We ran HSE06-D3(BJ)//r²SCAN+rVV10 on the reaction Ni(hfac)2* + 2 H* (on O) → Ni vacancy holding 2 H + Ni(hfac)2(g) at a top Ni atom (originally bonded to 5 O) on bare NiO(100) surface (1.38 nm² cell) (remark: not checked against measurements; a structure isn't fully relaxed; another spin state is close in energy; crowded by its periodic images) and found that its energy required for desorption of the etch product is 2.99 eV.
When gaseous AlMe2(NHtBu) (name: (tert-butylamido)dimethylaluminium) is calculated with r²SCAN-D4//ωB97X-D3(BJ) (remark: not checked against measurements), the AIE is 7.67 eV.
When B on Si's site next to P on Si's site in alpha-quartz SiO2 (P3221) (charge 0, C1 symmetry, local vibrational mode: the highest of 6) is calculated with r2SCAN (remark: its lab check passed, but had no case like this), the harmonic frequency ω is 1338 cm⁻¹, the harmonic wavenumber ν̃ after ¹¹B → ¹⁰B isotope substitution of the defect boron atom is 1373 cm⁻¹ and the ¹⁸O-labelled mode wavenumber in the harmonic approximation (label replacing one ¹⁶O at 1.37 Å from the B of the defect) is 1329 cm⁻¹.
When polar orthorhombic (Pca2_1) Hf0.5Zr0.5O2, Gd on 3.12% of cation sites, Sc on 3.12% of cation sites, compensating O vacancies on 1.56% of O sites (stress-free, one quasi-random Hf15Zr15GdScO63 cell, uniform polarization reversal through the tetragonal structure) is calculated with LDA (remark: not checked against measurements), the energy barrier to polarisation reversal, ΔEb is 36.9 meV per formula unit, the energy of the polarization-reversed state with respect to the starting state, for a fixed dopant arrangement is 12.4 meV per formula unit and the half of the polarisation reversal 2P_s along the c-axis is 50.8 μC/cm2.
We ran r²SCAN on HSE06 geometries on interstitial N in cubic BN (charge 0, spin 1/2, about D2 symmetry, nucleus: N with 1 N at 1.27 Å and 2 B at 1.44 Å, part of the defect and with the most spin, mean of 2 alike) and found that its ¹⁴N quadrupole coupling constant e²qQ/h is -4.32 MHz and its spin density integrated over the atom's Voronoi cell is 0.363 electrons.
When an O atom (bonded to 1 In, 1 Ga and 2 Zn; 3.04 Å from the defect) at an O vacancy (charge +2; the missing O was bonded to 2 In, 1 Ga and 1 Zn; nearest metals In at 2.4 Å, In at 2.5 Å, Zn at 2.5 Å, Ga at 2.9 Å and Ga at 3.4 Å) in InGaZnO4 quenched into the amorphous state at 3 K ps⁻¹ is calculated with HSE06 on r²SCAN geometries (remark: such values missed their lab check; a learned potential made the glass), the ¹⁷O quadrupole coupling C_Q (eQV_zz/h) is 4.26 MHz.
When interstitial Hf in monoclinic HfO2 (P21/c) (charge +3, spin 1/2, about C1 symmetry, nucleus: O with 3 Hf at 2.00 to 2.08 Å, 3.98 Å from the atom with the most spin) is calculated with HSE06, the isotropic hyperfine interaction with the oxygen-17 nucleus is -1.04 MHz, the uniaxial hyperfine constant b of the oxygen-17 nucleus (A∥ = a + 2b) is -2.73 MHz, the eQV_zz/h at the ¹⁷O nucleus is -1.29 MHz, the ηQ is 0.04, the spin density integrated over the atom's Voronoi cell is 0.019 electrons and the net p-electron spin within the atom's projector augmented-wave sphere is 0.009 electrons.
We ran HISS on a regular Zn-O bond near the interface of amorphous Al2O3 on amorphous InGa3Zn2O8 (1.6 Å into the amorphous InGa3Zn2O8 from interface 1, total charge 0, reaction: Zn-O + H2O → Zn-OH + H-O) (remark: one path at one site in one model; the bonds that change differ from those named; not checked against measurements) and found that its initial-state energy relative to the isolated neutral site and gas-phase H2O is -0.42 eV, its energy at the top of the minimum-energy path relative to the unreacted neutral site and isolated H2O is 0.54 eV and its final-state energy relative to the isolated neutral site and gas-phase H2O is -0.04 eV.
We ran r²SCAN on r²SCAN+rVV10 geometries on a C atom (bonded to 3 H and Al; one of 2 alike) of intact adsorbed AlMe3 on Mo(110)-(2×1) with 0.5 ML of O in threefold hollow sites (coverage 0.89 per nm²) (remark: at best metastable, as a reacted form is lower) and found that its ground-state QTAIM charge of C is -0.69 e, its Bader atomic charge q(C) in the core-hole final state, hole charge counted is -1.35 e, its adsorbate Bader electron gain in the core-hole state (overstates charge transfer) is 0.27 and its CLS_max − CLS_min for C 1s over like atoms (initial state) is 0.18 eV.
We ran DD-r²SCAN on a substitutional Be impurity at the Ga site in α-GaN (net spin 1 μB at charge 0 and 0 μB at charge -1) (remark: this level is far from its measurements; from an extrapolated curve; such barriers missed their lab check, and real ones can be far lower) and found that its Marcus-theory energy barrier to electron capture, initial charge 0 is 0.72 eV, its height of the crossing point above the initial-state minimum in the configuration coordinate diagram, hole capture at q = -1 is 0.04 eV and its Marcus activation energy for hole capture by the defect in charge state -1 is 0.04 eV.
We ran r2SCAN on an O atom (bonded to 1 In and 2 Ga at 1.92 to 2.13 Å) in amorphous In-Ga-O with In:Ga = 2:1 (defect-free, quenched sample 2) (remark: such values missed their lab check; a learned potential made the glass) and found that its ¹⁷O quadrupole coupling C_Q (eQV_zz/h) is -3.49 MHz and its asymmetry parameter η of the electric field gradient tensor is 0.85.
We ran PBEsol on rescaled r²SCAN geometries on (111) cleavage through a layer of substitutional Bi on Cu sites in Cu (Fm-3m) (4.52 Bi per nm² or 1 per 4 primitive cells of the plane, neutral cell, cut between atomic planes 2.06 Å apart) (remark: the same calculation in r2SCAN missed its lab check; the guests by themselves already part the crystal) and found that its change in relaxed work of separation per Bi atom (bulk-to-surface segregation energy, negative if embrittling) is -3.08 eV and its relative shift of the relaxed separation work from the pure-crystal value is -68.3 %.
When Mo(NMe2)4 adsorbed on amorphous Al2O3 with 7.2 OH per nm² (coverage 0.90 per nm², intact) is calculated with r²SCAN+rVV10 (remark: one small patch, and a learned potential made the glass; the surface is metastable, as it has a lower form; at best metastable, as a reacted form is lower in r2SCAN+rVV10), the d_min(N_ads-Al_surf) is 1.99 Å, the shortest hydrogen bond donated by surface O-H groups, H···N distance is 2.13 Å, the largest change in Mo–N bond distance upon adsorption is 0.235 Å and the largest change in C–N bond distance upon adsorption is 0.026 Å.
When a P interstitial in C-type Y2O3 is calculated with HSE06, the nearest-neighbour P–O distance, charge state +5 is 1.54 Å, the nearest-neighbour P–O distance, charge state +3 is 1.61 Å, the nearest-neighbour P–O distance, charge state +1 is 1.65 Å, the nearest-neighbour P–O distance, charge state -1 is 1.68 Å and the nearest-neighbour P–Y distance, charge state -3 is 2.47 Å.
When Al (Fm-3m) (under a constant hydrostatic pressure of 4 GPa, in tension along [111], other stresses relaxed, stress and strain counted from the hydrostatic state) is calculated with RPBE (remark: not checked against measurements; in r2SCAN an instability sets in before the peak), the ideal tensile strength σ_ideal at the first Cauchy stress maximum is 14.1 GPa and the engineering strain at the peak of the tensile stress–strain curve is 32.5 %.
When the reaction HfCp(NMe2)3 → C11H22HfN3* + H* (by C-H scission; HfCp(NMe2)3 = (cyclopentadienyl)tris(dimethylamido)hafnium) at a full inhibitor layer of (dimethylamino)trimethylsilane (bound by SiMe3(NMe2) → SiC5H14N* + ½ H2; 2.0 per nm²), less one molecule per cell, on bare (110) face of tungsten (1.48 nm² cell) is calculated with rev-vdW-DF2//r²SCAN+rVV10 (remark: not checked against measurements), the reaction energy from the separated reactants to the adsorbed products is -2.26 eV.
We ran r²SCAN+rVV10 on wurtzite-type AlN with boron substituted on 8.33% and yttrium on 8.33% of the cation sites (stress-free, one quasi-random Al40B4Y4N48 cell) and found that its piezoelectrically stiffened longitudinal sound velocity along the c axis is 10.09 km s⁻¹.
When Ge on Si's site in Si2CN4 (Aea2) (with the pure elements as reservoirs) is calculated with r²SCAN with HSE06 band edges (remark: not checked against measurements), the defect formation energy at mid-gap is 2.86 eV and the energetically most favorable charge state, Fermi level halfway between VBM and CBM is 0.00 e.
When an O vacancy (charge +1; the missing O was bonded to 2 In and 2 Zn; nearest metals Zn at 2.0 Å, In at 2.3 Å, Zn at 2.5 Å, In at 2.9 Å and Zn at 3.3 Å) in amorphous In-Zn-O with In:Zn = 1:5 is calculated with LAK on r²SCAN geometries (remark: not checked against measurements; a learned potential made the glass; it may ionize in a larger cell; this form is never the stable one in HSE06), the RMS field spread σB of the whole In, Ga and H EPR hyperfine pattern about its center of gravity is 209.5 mT, the standard deviation of the complete electron paramagnetic resonance line shape from hyperfine coupling to all indium, gallium and hydrogen nuclei but the single largest contributor is 25.6 mT and the effective fraction of the ~150-atom cell over which the spin is delocalised (participation ratio) is 0.110.
When a substitutional Fe impurity at the Ru site in AlRu (Pm-3m) is calculated with RPBE (remark: not checked against measurements), the ΔEf relative to the most stable Fe site (Ru-rich limit set by E_f = 0 for a native defect) is 1.26 eV, the ΔEf relative to the most stable Fe site (Al-rich limit set by E_f = 0 for a native defect) is 0.00 eV and the formation energy above that of the most favorable Fe site, for chemical potentials at the middle of their allowed range is 0.22 eV.
When the reaction O-H* + Hf(NMe2)4 → O-Hf(NMe2)3* + HNMe2 (Hf(NMe2)4 = tetrakis(dimethylamido)hafnium) at a full inhibitor layer of acetylacetone (enol) (bound by Hacac + OH* → C5H7O2* + H2O; 2.8 per nm²) on native cobalt oxide, modelled as wurtzite CoO(0001) with 5.7 bridging OH/nm² (1.40 nm² cell) is calculated with rev-vdW-DF2//r²SCAN+rVV10 (remark: not checked against measurements; from a constrained structure, not a true saddle; the true top may be higher; this method nearly closes the oxide's gap), the apparent activation energy relative to the separated reactants is 0.95 eV and the activation barrier from the adsorbed state is 1.58 eV.
We ran scalar-relativistic ωB97M-V on a single gas-phase pair of neutral Xe and Tl atoms (lowest electronic state found, classical scattering by the repulsive part of the potential, by centre-of-mass energy) (remark: not checked against measurements) and found that its MTCS at 100 eV is 6.31 Å², its MTCS at 300 eV is 4.06 Å², its MTCS at 1000 eV is 2.36 Å² and its MTCS at 3000 eV is 1.31 Å².
We ran RPBE on r²SCAN geometries on interstitial Ru diffusion in TiB2 (P6/mmm) (remark: not checked against measurements; may not be converged with the cell's size) and found that its solution energy at the highest saddle point, relative to bulk Ru is 10.77 eV.
When MoCl5 adsorbed on a full inhibitor layer of bis(dimethylamino)dimethylsilane (bound by SiMe2(NMe2)2 + H* → SiC4H12N* + C2H7N; 2.3 per nm²) on hydroxylated m-ZrO2(-111) with 4.5 bridging OH/nm² (1.33 nm² cell) is calculated with optB88-vdW//r²SCAN+rVV10 (remark: not checked against measurements; the reference layer relaxed to a lower form), the molecular adsorption energy (negative if bound) is -0.57 eV.